DFT results

With r²SCAN+rVV10, we obtain for the Si_Hf defect at the head-to-tail 90° (011) domain wall in Pca21 HfO2 (twin variants related by b↔c under (a,c,b), charge q = 0, defect site (0.5, 0.5, 0) referred to the nonpolar parent cell, one defect for every 74 Å² of wall) a smallest Si bond length, most stable domain-wall configuration of 1.63 angstrom, a net Bader charge of Si at its preferred position at the wall of 3.31 e, a shortest bond length of Si in the energetically favored domain of 1.76 angstrom and a Bader charge of Si in its preferred domain of 3.29 e.
With r²SCAN+rVV10, we obtain for Si in place of Hf at the 180° domain wall on (110) in polar orthorhombic (Pca21) Hf0.5Zr0.5O2 (with the tetragonal pattern reversed and the polar layers in register, cations ordered in planes that alternate along c, charge 0, defect at (0.5, 0.5, 0) of the non-polar parent's cell, one defect per 74 Å² of wall) a smallest Si bond length, most stable domain-wall configuration of 1.68 angstrom, a net Bader charge of Si at its preferred position at the wall of 3.28 e, a shortest bond length of Si in the energetically favored domain of 1.68 angstrom and a Bader charge of Si in its preferred domain of 3.27 e.